First-principles data

At the r²SCAN+rVV10 level, the reaction BCl2* + H* → BCl* + HCl(g) (elimination from an adsorbed fragment; the group's Cl leaves with the other site's H, and its B atom bonds to that site) at the two atoms of one dimer (Ge-BCl2 and Ge-H) on otherwise H-terminated Ge(001)-(2×1) (2.56 nm² cell) shows a R(Cl-H) in the transition-state geometry, new bond of 1.56 Å, a R(B-Ge) in the transition-state geometry, new bond of 2.08 Å, a R(B-Cl) in the transition-state geometry, bond broken of 2.56 Å, a R(Ge-H) in the transition-state geometry, bond broken of 2.14 Å and a lower limit of the transition-state imaginary frequency of 548 cm⁻¹.